DFT results

r2SCAN+D3(BJ)-ATM run on (100) tetragonal Fr₂TaOCl₅ surface in I4mm, 3.5 Å film (remark: doubtful: it includes the strain energy of another functional's geometry) finished: surface energy γ = 0.16 J/m2
rMGGAC run on tetragonal Mg-La-In compound MgLa₁₂In₃ in P4/mmm finished: density of states within about 0.4 eV of the Fermi energy = 1.223 states/eV per atom
r2SCAN+rVV10 run on rhombohedral ordered Sn₀.₅Ge₁.₅O₃ in R3 finished: conduction-band effective mass = 1.34 m_0
r²SCAN run on (112̄0) rhombohedral In₃GaPSb₃ surface in R3m, 8.8 Å film finished: ionization potential (IP) = 4.92 eV
MACE-MPA-0+D3(BJ) (machine-learned potential) run on trigonal Cd₃ZnS₂Te₂ in P3m1 finished: enthalpy of formation = -0.51 eV atom⁻¹
PET-OMat-S (machine-learned potential) run on AgSn2Se3 in Immm finished: GH = 17.69 GPa, isotropic Young's modulus in the Voigt–Reuss–Hill (VRH) scheme = 47.77 GPa, ν_VRH = 0.350, vL (polycrystal) = 3.454 km/s, polycrystalline shear wave velocity = 1.660 km/s, Debye temperature ΘD from the average sound velocity = 189.8 K
PBEsol run on rhombohedral Pt₆TeSe₅ in R32 finished: enthalpy of formation = -0.09 eV atom⁻¹
BLYP run on trigonal calcium cobalt phosphide CaCo₂P₂ in P3₂21, copper substituting for cobalt (Cu_{Co}) (site 2 of 2), 1 in 12 (remark: doubtful: it includes the strain energy of another functional's geometry) finished: energy of substitution = 1.41 eV
r²SCAN run on (100) tetragonal Sc-Ru-Pt-Sn compound ScRuPtSn surface in I4̄m2, 4.3 Å film finished: surface energy γ = 1.49 J/m2
HISS run on (010) diboron trioxide-II surface, 6.9 Å film finished: calculated Eg = 9.39 eV; vs expt.: bulk B2O3 (phase not stated): band gap 9.0 eV
r²SCAN run on tetragonal SmBiO₂Br₂ in P4mm finished: net spin moment = 0.83 Bohr magnetons per atom
HSE06 run on monoclinic barium zinc nickel oxide Ba₃Zn₂NiO₆ in C2 finished: net spin moment = 0.17 Bohr magnetons per atom
PBEsol run on rhombohedral ZnAlAsS in R3m finished: enthalpy of formation = -0.63 eV atom⁻¹
TM run on trigonal calcium platinum phosphide CaPtP in P3̄m1, neutral missing platinum atom (V_{Pt}), 54-atom cell (remark: doubtful) finished: density of states within about 0.4 eV of the Fermi energy = 0.498 states/eV per atom
PBEsol run on (010) monoclinic CuGe₂As₃ surface in Cc, 11.9 Å film finished: calculated Eg = 0.00 eV
PET-OMAD-S (machine-learned potential) run on HfTi4C2N3 in C2/m finished: min. optical phonon freq. at Γ (imag. as negative) = 190.8 cm^-1